Calculated properties

the gas-phase dissociative electron attachment e⁻ + Nb(O)Me → NbMe + O⁻ / ωB97M-V//ωB97X-D3(BJ) (remark: not checked against measurements; unsure, as CCSD(T) disagrees) / thermodynamic threshold energy at 0 K: 6.01 eV
gas-phase ion-pair formation e⁻ + SiMe(NH2) → Si(NH2)⁺ + CH3⁻ + e⁻ / B2GP-PLYP-D3(BJ)//ωB97X-D3(BJ) (remark: not checked against measurements) / thermodynamic threshold energy at 0 K: 9.86 eV
the gas-phase dissociative ionization e⁻ + Mo(NtBu)2(NH2) → Mo(NtBu)2 + NH2⁺ + 2 e⁻ / r²SCAN-D4//ωB97X-D3(BJ) (remark: not checked against measurements; a ground state's spin is unsure) / thermodynamic threshold energy at 0 K: 15.03 eV
electron-impact ion-pair formation from gas-phase IrCl(NH2) yielding IrCl⁺ and NH2⁻ / B2GP-PLYP-D3(BJ)//ωB97X-D3(BJ) (remark: not checked against measurements; a ground state's spin is unsure; spin-contaminated) / thermodynamic threshold energy at 0 K: 11.87 eV